First-principles data

## Ir2 S6 Ta9 (P6̄2m)
r2SCAN results
interband ε2 averaged over 800–2500 nm: 29

## Ca1 Si3 Zn4 (P4/mmm)
r2SCAN results
interband ε2 averaged over 800–2500 nm: 17

## Bi1 Cu5 Pd6 (Cmmm)
r2SCAN results
interband ε2 averaged over 800–2500 nm: 38

## Co1 Mg1 Y2 (P4/mmm)
r2SCAN results
interband ε2 averaged over 800–2500 nm: 33